With DD-r²SCAN, we obtain for a Mn substitutional on Si in 4H-carborundum (quasi-cubic Si site, spin moment 3 μB in charge state 0 and 4 μB in charge state -1) a transition level above valence band (0/-1) of 1.67 eV and a transition level below conduction band (0/-1) of 1.84 eV.

With r²SCAN, we obtain for Mn substituting for Al at the coincidence interface of RuAl(110) with Ti-terminated TiN(111) (areal solute density 1/1.64 nm⁻², commensurate 13:21 surface cells, θ = 11.3°, ε(TiN) = 1.7%, -1.2%) (remark: not checked against measurements; an idealized interface, with no sites tried inside the TiN) a segregation energy from a substitutional site in bulk RuAl (negative if bound) (most stable site) of -0.05 eV.